{"formula": "a-Ta2O5 with an OH site density of 4.7 sites/nm²", "case": "reaction O-H* + MoCl5 → O-MoCl4* + HCl, 1.27 nm² of surface per supercell", "xc": "r²SCAN+rVV10", "remark": "one patch of a glass that a learned potential made; other bonds change too; the slab has a lower form", "d(Mo–O) of the new bond in the product [Å]": 1.71}
{"formula": "β-Si3N4(0001) with mixed OH/NH termination (6.0 and 6.0 groups per nm², respectively)", "case": "reaction O-H* + MoF6 → O-MoF5* + HF, 1.50 nm² of surface per supercell", "xc": "r²SCAN+rVV10", "remark": "the slab has a lower form", "d(Mo–O) of the new bond in the product [Å]": 1.83}
{"formula": "α-cristobalite SiO2(101) terminated by 4.9 non-geminal single silanol groups per nm²", "case": "reaction O-Mo(NtBu)2(NMe2)* + H2O → O-Mo(NtBu)2(OH)* + HNMe2 (co-reactant's ligand exchange; following O-H* + Mo(NtBu)2(NMe2)2 → O-Mo(NtBu)2(NMe2)* + HNMe2; the grafted Mo is bonded to one O of the surface), slab model with a 1.63 nm² lateral cell", "xc": "r²SCAN+rVV10", "d(Mo-O) of the new bond, product [Å]": 2.01, "d(H-O) of the new bond, product [Å]": 0.96}
{"formula": "a-TiO2 with an OH site density of 4.1 sites/nm²", "case": "reaction O-H* + Mo(MeCp)(CO)2(NO) → O-Mo(CO)2(NO)* + MeCpH (Mo(MeCp)(CO)2(NO) = dicarbonyl(methylcyclopentadienyl)(nitrosyl)molybdenum), 1.46 nm² of surface per supercell", "xc": "r²SCAN+rVV10", "remark": "one patch of a glass that a learned potential made", "d(Mo–O) of the new bond in the product [Å]": 2.01}